{"formula": "OH⁻ formation via the gas-phase ion-pair process Sn(OH) + e → OH⁻ + Sn⁺ + e", "xc": "r2SCAN-D4//ωB97X-D3(BJ)", "remark": "not checked against measurements", "thermochemical reaction threshold ΔE(0 K) [eV]": 9.36}
{"formula": "e + CF3CH2OH → H + CF3CHOH+ + 2e (dissociative ionization, gas phase)", "case": "parent molecule: 2,2,2-trifluoroethanol", "xc": "r2SCAN-D4//ωB97X-D3(BJ)", "thermochemical reaction threshold ΔE(0 K) [eV]": 12.18}
{"formula": "the gas-phase ion-pair formation e⁻ + SiH3F → SiH3⁺ + F⁻ + e⁻", "xc": "PBE0-D3(BJ)//ωB97X-D3(BJ)", "remark": "not checked against measurements", "thermochemical reaction threshold ΔE(0 K) [eV]": 11.18}
{"formula": "gas-phase dissociative electron attachment e⁻ + AlMe2I → AlMeI + CH3⁻", "xc": "CCSD(T)//ωB97X-D3(BJ)", "remark": "not checked against measurements", "thermochemical reaction threshold ΔE(0 K) [eV]": 3.43}
{"formula": "TiCl2(NH2)⁻ formation by electron attachment to gas-phase TiCl3(NH2) with loss of a neutral chlorine atom", "xc": "B2GP-PLYP-D3(BJ)//ωB97X-D3(BJ)", "remark": "not checked against measurements", "thermochemical reaction threshold ΔE(0 K) [eV]": 2.96}
{"formula": "Mo(CO)3⁻ formation through loss of neutral C2H4 in DEA to gaseous Mo(C2H4)(CO)3", "xc": "B2GP-PLYP-D3(BJ)//ωB97X-D3(BJ)", "remark": "not checked against measurements", "thermochemical reaction threshold ΔE(0 K) [eV]": 0.01}
{"formula": "gas-phase ion-pair formation e⁻ + GaMe2(NMe2) → GaMe(NMe2)⁺ + CH3⁻ + e⁻", "xc": "CCSD(T)//ωB97X-D3(BJ)", "remark": "not checked against measurements", "thermochemical reaction threshold ΔE(0 K) [eV]": 9.39}
{"formula": "NiH⁻ formation by electron attachment to gas-phase NiH2 with loss of a neutral hydrogen atom", "xc": "CCSD(T)//ωB97X-D3(BJ)", "remark": "not checked against measurements; a ground state's spin is unsure", "thermochemical reaction threshold ΔE(0 K) [eV]": 1.49}
{"formula": "the gas-phase dissociative electron attachment e⁻ + Y(SMe)3 → Y(SMe)2 + SMe⁻", "xc": "r2SCAN-D4//ωB97X-D3(BJ)", "remark": "not checked against measurements", "thermochemical reaction threshold ΔE(0 K) [eV]": 2.09}
{"formula": "gas-phase dissociative ionization e⁻ + SiF3(NHMe) → SiF2(NHMe) + F⁺ + 2 e⁻", "xc": "PBE0-D3(BJ)//ωB97X-D3(BJ)", "remark": "not checked against measurements", "thermochemical reaction threshold ΔE(0 K) [eV]": 24.17}
{"formula": "gas-phase dissociative electron attachment e⁻ + Ta(NtBu)H3 → TaH3 + NtBu⁻", "xc": "PBE0-D3(BJ)//ωB97X-D3(BJ)", "remark": "not checked against measurements", "thermochemical reaction threshold ΔE(0 K) [eV]": 6.27}
{"formula": "electron-induced loss of a singly charged chlorine cation from gas-phase TiClBr3 leaving neutral TiBr3 and 2 free electrons", "xc": "PBE0-D3(BJ)//ωB97X-D3(BJ)", "remark": "not checked against measurements", "thermochemical reaction threshold ΔE(0 K) [eV]": 16.77}
{"formula": "gas-phase dissociative ionization e⁻ + YCl2(OEt) → YCl(OEt)⁺ + Cl + 2 e⁻", "xc": "PBE0-D3(BJ)//ωB97X-D3(BJ)", "remark": "not checked against measurements", "thermochemical reaction threshold ΔE(0 K) [eV]": 11.12}
{"formula": "gas-phase ion-pair formation e⁻ + Ti(MeCp)Cl3 → Ti(MeCp)Cl2⁺ + Cl⁻ + e⁻", "xc": "ωB97M-V//ωB97X-D3(BJ)", "remark": "not checked against measurements", "thermochemical reaction threshold ΔE(0 K) [eV]": 7.59}
{"formula": "gas-phase ion-pair formation e⁻ + ZnPh → Zn⁺ + Ph⁻ + e⁻", "xc": "ωB97M-V//ωB97X-D3(BJ)", "remark": "not checked against measurements", "thermochemical reaction threshold ΔE(0 K) [eV]": 9.34}
{"formula": "AsBr⁻ formation by electron attachment to gas-phase AsFBr with loss of a neutral fluorine atom", "xc": "ωB97M-V//ωB97X-D3(BJ)", "remark": "not checked against measurements", "thermochemical reaction threshold ΔE(0 K) [eV]": 2.93}
{"formula": "gas-phase dissociative electron attachment e⁻ + ZrCl3(NHMe) → ZrCl2(NHMe)⁻ + Cl", "xc": "PBE0-D3(BJ)//ωB97X-D3(BJ)", "remark": "not checked against measurements", "thermochemical reaction threshold ΔE(0 K) [eV]": 4.24}
{"formula": "the gas-phase ion-pair formation e⁻ + IrCp(SMe2) → Ir(SMe2)⁺ + Cp⁻ + e⁻", "xc": "ωB97M-V//ωB97X-D3(BJ)", "remark": "not checked against measurements; a ground state's spin is unsure", "thermochemical reaction threshold ΔE(0 K) [eV]": 8.34}
{"formula": "gas-phase dissociative ionization e⁻ + GaMe2(dmp) → GaMe2⁺ + dmp + 2 e⁻", "case": "dmp: 3-dimethylaminopropyl", "xc": "B2GP-PLYP-D3(BJ)//ωB97X-D3(BJ)", "remark": "not checked against measurements", "thermochemical reaction threshold ΔE(0 K) [eV]": 9.76}
{"formula": "the gas-phase ion-pair formation e⁻ + InMe2(SH) → InMe(SH)⁺ + CH3⁻ + e⁻", "xc": "ωB97M-V//ωB97X-D3(BJ)", "remark": "not checked against measurements", "thermochemical reaction threshold ΔE(0 K) [eV]": 9.18}
{"formula": "the gas-phase dissociative ionization e⁻ + Cu(nacnac)(CO) → Cu(nacnac) + CO⁺ + 2 e⁻", "case": "nacnac: N,N'-dimethyl-2,4-pentanediiminato", "xc": "r2SCAN-D4//ωB97X-D3(BJ)", "remark": "not checked against measurements", "thermochemical reaction threshold ΔE(0 K) [eV]": 15.67}
{"formula": "the gas-phase dissociative electron attachment e⁻ + Mo(NtBu)2Me2 → Mo(NtBu)2Me⁻ + CH3", "xc": "ωB97M-V//ωB97X-D3(BJ)", "remark": "not checked against measurements; a ground state's spin is unsure", "thermochemical reaction threshold ΔE(0 K) [eV]": 1.68}
{"formula": "electron-impact ion-pair formation from gas-phase MoO2Cl2 giving MoOCl2⁺ and O⁻", "xc": "ωB97M-V//ωB97X-D3(BJ)", "remark": "not checked against measurements; unsure, as CCSD(T) disagrees", "thermochemical reaction threshold ΔE(0 K) [eV]": 13.62}
{"formula": "gas-phase EI fragmentation pathway AlCl(SH) + e⁻ → [AlCl]⁺ + SH + 2e⁻", "xc": "CCSD(T)//ωB97X-D3(BJ)", "remark": "not checked against measurements", "thermochemical reaction threshold ΔE(0 K) [eV]": 11.22}